Computed values

crystal  space group  case  method  remark  DOS near EF (about ±0.2 eV) [states/eV per atom]
Hf₂ZrSe₅Te  No. 8  isolated sheet, 2-layer  PBE+D3(BJ)  doubtful  0.111
tetragonal Ba-122  No. 139  (101) facet, 11.2 Å thin film  DFT (PBE)  doubtful  1.145